DFT results

- MgInGaTe4 (#82), holes in the valence band: HSE06+SOC Seebeck coefficient at 600 K (doping 1e+18 per cm³) 581 μV/K, Seebeck coefficient at 600 K (doping 1e+19 per cm³) 384 μV/K, Seebeck coefficient at 600 K (doping 1e+20 per cm³) 197 μV/K, Seebeck coefficient at 600 K (doping 1e+21 per cm³) 70 μV/K